Calculated properties

formula; space group; theory; number of 4p electrons per germanium atom in filled states; number of 3p electrons per sulfur atom in filled states; barycentre of the filled part of the S 3p band referenced to the Fermi energy [eV]
Cu13Fe2Ge2S16; P-43m, No. 215; DFT-r2SCAN; 2.1; 4.8; -3.93